Q: What does LAK give for a (100)-oriented surface of tetragonal B3N2As [I-4m2] (5.7 Å film) (remark: doubtful)?
A: The E_vac − E_F is 3.78 eV.

Q: What does PBEsol give for orthorhombic ordered Al0.75Ga0.25Sb0.5As0.5 [Amm2]?
A: The compression modulus is 56 GPa.

Q: What does EAM (force field) give for a (10-10)-oriented surface of hexagonal TiAl2 [P63/mmc] (4.4 Å film)?
A: The surface formation energy is 1.09 J m-2.

Q: What does r2SCAN give for the (10-11) surface of Ag4In [R-3m] (5.1 Å film)?
A: The surface formation energy is 0.73 J m-2.

Q: What does PBEsol give for a (110)-oriented surface of tetragonal ordered InP0.5Sb0.5 [I-42d] (4.4 Å film)?
A: The electron affinity is 3.65 eV.

Q: What does PBEsol give for a neutral vacant S site (Va_S) (next to 2 As) in a sheet of AsS2 (30-atom cell)?
A: The thickness excluding van der Waals radii is 3.089 Å, the average nearest-neighbor outward relaxation at the defect site is -0.215 Å and the maximum host-atom displacement Δr_max is 0.727 Å.

Task: estimate the HSE06 result for a neutral vacant Zn site (Va_Zn) in monoclinic Pd5Au2Zn2 [C2/m] (36-atom cell, from the pure elements) (remark: doubtful: it includes the strain energy of another functional's geometry).
Answer: ΔE_f 2.42 eV

Task: estimate the HSE06 result for a (100)-oriented surface of orthorhombic ordered AlP0.5As0.5 [Pmn21] (5.9 Å film).
Answer: calculated minimum direct energy gap 2.080 eV

Task: estimate the PBEsol result for Hf substituting for V in Ta2VO6 [P42/mnm] (1 in 4) (remark: not the ground state; doubtful: the moment doesn't fit the electron count, so bands are partly filled on this k-mesh).
Answer: total spin magnetic moment of the cell 8.161 μ_B and largest local magnetic moment (spin contribution) 1.802 μ_B

Task: estimate the PBEsol result for tetragonal VMoO5 [P4/n].
Answer: enthalpy of formation -2.18 eV per atom

Task: estimate the r2SCAN result for monoclinic Ti3NiAg2Al15 [Cm].
Answer: mean nearest-neighbour (NN) distance of nickel for a coordination number of 6 2.611 Å and mean nearest-neighbour (NN) distance of silver for a coordination number of 6 2.675 Å

Q: What does r2SCAN give for Cu incorporated on the Mg sublattice (Cu_Mg) in tetragonal SrMg2N2 [P4mm] (8.33% Cu)?
A: The total spin magnetic moment of the cell is 1 μ_B and the largest local magnetic moment (spin contribution) is 0.269 μ_B.